First-principles data

KPF6 (No. 148) was studied in r2SCAN meta-GGA, where its electron mass (in the ab plane) equals 0.61 m_e and its electron mass (along c) equals 0.62 m_e. Within r²SCAN+rVV10, Ag2CdP2S6 (No. 15) is found to have an electron mass (at 3° from the normal to the ab plane) of 1.6 m_e and an electron mass (across that direction) of 0.21 m_e. Within r2SCAN meta-GGA, Cs3CaSn2F9 (P-3m1) is found to have an electron mass (in the ab plane) of 1.5 m_e and an electron mass (along c) of 1.3 m_e. Within r²SCAN+rVV10, KTl2ScCl6 (No. 148) is found to have an electron mass (in the ab plane) of 4.8 m_e and an electron mass (along c) of 3.5 m_e. Within r2SCAN meta-GGA, NaGd(NH2)4 (No. 15) is found to have an electron mass (along b) of 0.44 m_e, an electron mass (at 18° from the normal to the bc plane) of 0.49 m_e and an electron mass (at 18° from c) of 0.52 m_e. Within r²SCAN+rVV10, AcSAt (No. 166) is found to have an electron mass (in the ab plane) of 0.83 m_e and an electron mass (along c) of 10 m_e. When Sb2Se3 (Pnma) is measured, the electron mass is 2.2 m_e. Sb2Se3 (No. 14) was studied in r²SCAN+rVV10, where its electron mass (at 4° from the normal to the bc plane) equals 0.30 m_e, its electron mass (along b) equals 0.65 m_e and its electron mass (at 4° from c) equals 0.95 m_e. ZnIn2VO6 (No. 1) was studied in r²SCAN+U, where its electron mass (at 12° from [1−10]) equals 2.0 m_e, its electron mass (at 16° from [110]) equals 2.5 m_e and its electron mass (at 17° from the normal to the ab plane) equals 7.6 m_e. Within r2SCAN meta-GGA, NaAg2InF8 (No. 97) is found to have an electron mass (in the ab plane) of 42 m_e and an electron mass (along c) of 28 m_e. Within r2SCAN meta-GGA, RaHfF6 (No. 166) is found to have an electron mass (in the ab plane) of 0.82 m_e and an electron mass (along c) of 0.62 m_e. Within r2SCAN meta-GGA, Ca3C3Te (No. 187) is found to have an electron mass (in the ab plane) of 2.1 m_e and an electron mass (along c) of 0.57 m_e. Ca2OSe (No. 129) was studied in r2SCAN meta-GGA, where its electron mass (in the ab plane) equals 0.34 m_e and its electron mass (along c) equals 1.5 m_e. Within r²SCAN+U+rVV10, Tl2MnBr4Cl2 (No. 139) is found to have an electron mass (in the ab plane) of 0.91 m_e and an electron mass (along c) of 0.83 m_e. YAcF6 (No. 84) was studied in r2SCAN meta-GGA, where its electron mass (in the ab plane) equals 0.59 m_e and its electron mass (along c) equals 0.70 m_e. AgPdPtO4 (Imma) was studied in r2SCAN meta-GGA, where its electron mass (along c) equals 0.72 m_e, its electron mass (along a) equals 0.76 m_e and its electron mass (along b) equals 1.2 m_e. Rb2MnSiTe4 (No. 121) was studied in r²SCAN+rVV10, where its electron mass (in the ab plane) equals 0.47 m_e and its electron mass (along c) equals 0.51 m_e. SrAl2As2 (No. 194) was studied in r2SCAN meta-GGA, where its electron mass (in the ab plane) equals 0.24 m_e and its electron mass (along c) equals 1.8 m_e. Ho3NSe3 (No. 15) was studied in r2SCAN meta-GGA, where its electron mass (at 4° from the normal to the ab plane) equals 0.37 m_e, its electron mass (along b) equals 0.58 m_e and its electron mass (at 4° from a) equals 0.85 m_e. C11H17Br2N3Zn (No. 2) was studied in r²SCAN+rVV10, where its electron mass (at 2° from a) equals 4.0 m_e. MgGaAlSe4 (No. 82) was studied in r²SCAN+rVV10, where its electron mass (in the ab plane) equals 0.24 m_e and its electron mass (along c) equals 0.31 m_e. Within r²SCAN+U, Sr2CoO4 (No. 64) is found to have an electron mass (along b) of 3.4 m_e and an electron mass (along c) of 3.5 m_e. Within r²SCAN+rVV10, C11H15N3O4S (No. 2) is found to have an electron mass (at 3° from a) of 3.2 m_e and an electron mass (at 12° from b) of 34 m_e. BaSrMnS3 (Pnma) was studied in r²SCAN+rVV10, where its electron mass (along b) equals 0.46 m_e, its electron mass (along a) equals 0.87 m_e and its electron mass (along c) equals 1.0 m_e. Within r²SCAN+U, MnInVF6 (No. 5) is found to have an electron mass (at 4° from [101]) of 13 m_e.